{"formula": "pseudomorphic Ta film on Pt(111)", "xc": "r²SCAN+rVV10", "ε_min relative to the film's own bcc (110) (tensile > 0) [%]": -15.7, "upper principal value of the misfit strain tensor, reference own bcc (110) (tension positive) [%]": 3.2, "coherency strain relative to fcc (111) with the same volume per atom (tensile positive) [%]": -5.4}
{"formula": "pseudomorphic V film on Pd(111)", "xc": "r²SCAN+rVV10", "ε_min relative to the film's own bcc (110) (tensile > 0) [%]": -7.5, "upper principal value of the misfit strain tensor, reference own bcc (110) (tension positive) [%]": 13.2, "coherency strain relative to fcc (111) with the same volume per atom (tensile positive) [%]": 3.8}
{"formula": "pseudomorphic V on Co(0001)", "xc": "r²SCAN+rVV10", "ε_min relative to the film's own bcc (110) (tensile > 0) [%]": -17.2, "upper principal value of the misfit strain tensor, reference own bcc (110) (tension positive) [%]": 1.4, "coherency strain relative to fcc (111) with the same volume per atom (tensile positive) [%]": -7.0}
{"formula": "pseudomorphic V on bare WC(0001), ending in W", "xc": "r²SCAN+rVV10", "ε_min relative to the film's own bcc (110) (tensile > 0) [%]": -2.3, "upper principal value of the misfit strain tensor, reference own bcc (110) (tension positive) [%]": 19.7, "coherency strain relative to fcc (111) with the same volume per atom (tensile positive) [%]": 9.7}
{"formula": "pseudomorphic Fe on TiN(111) with 1 ML O in place of the next N layer", "xc": "r²SCAN+rVV10", "ε_min relative to the film's own bcc (110) (tensile > 0) [%]": 4.6, "upper principal value of the misfit strain tensor, reference own bcc (110) (tension positive) [%]": 28.1, "coherency strain relative to fcc (111) with the same volume per atom (tensile positive) [%]": 17.4}
{"formula": "pseudomorphic W on Rh(111)", "xc": "r²SCAN+rVV10", "ε_min relative to the film's own bcc (110) (tensile > 0) [%]": -15.3, "upper principal value of the misfit strain tensor, reference own bcc (110) (tension positive) [%]": 3.8, "coherency strain relative to fcc (111) with the same volume per atom (tensile positive) [%]": -4.9}
{"formula": "pseudomorphic Fe on Ag(111)", "xc": "r²SCAN+rVV10", "ε_min relative to the film's own bcc (110) (tensile > 0) [%]": 1.0, "upper principal value of the misfit strain tensor, reference own bcc (110) (tension positive) [%]": 23.7, "lower principal misfit strain (positive if stretched) (against fcc (111) at the same volume per atom) [%]": 13.3, "higher principal misfit strain (positive if stretched) (against fcc (111) at the same volume per atom) [%]": 13.4}
{"formula": "pseudomorphic Nb film on Ir(111)", "xc": "r²SCAN+rVV10", "ε_min relative to the film's own bcc (110) (tensile > 0) [%]": -17.7, "upper principal value of the misfit strain tensor, reference own bcc (110) (tension positive) [%]": 0.8, "coherency strain relative to fcc (111) with the same volume per atom (tensile positive) [%]": -7.6}
{"formula": "pseudomorphic Au film on Ta(110)", "xc": "r²SCAN+rVV10", "lower principal misfit strain (positive if stretched) (against its own fcc (111)) [%]": -7.2, "higher principal misfit strain (positive if stretched) (against its own fcc (111)) [%]": 13.6, "film strain from lattice misfit, bcc (110) at the same volume per atom as the unstrained state (positive for tension) [%]": 1.2}